Calculated properties

Calculations on holes in KYTe2 in R-3m, No. 166 with HSE06 with spin–orbit coupling yield a Seebeck coefficient at 600 K (doping 1e+18 per cm³) of 496 μV/K, a Seebeck coefficient at 600 K (doping 1e+19 per cm³) of 301 μV/K, a Seebeck coefficient at 600 K (doping 1e+20 per cm³) of 133 μV/K and a Seebeck coefficient at 600 K (doping 1e+21 per cm³) of 46 μV/K.

With r²SCAN+rVV10, we obtain for Ga2Te2Se in Cc, No. 9 a highest phonon frequency of 259 cm-1, a highest longitudinal phonon frequency at gamma of 258 cm-1, a mean phonon frequency of 136 cm-1, a Debye temperature of the mean phonon frequency of 261 K, a widest phonon gap of 10 cm-1 and a zero point energy of 25.3 meV/atom.

With r²SCAN+U and HSE06, we obtain for Ca3ZnMnO6 in R-3c, No. 167 a strongest infrared line of 290 cm-1, a strongest infrared line's intensity of 1601 km/mol, a total infrared intensity of 8566 km/mol and a highest polar longitudinal frequency of 691 cm-1.

With r²SCAN+U, we obtain for tetragonal Ruddlesden–Popper La-4310 (remark: has imaginary modes) a most imaginary phonon frequency of -151 cm-1.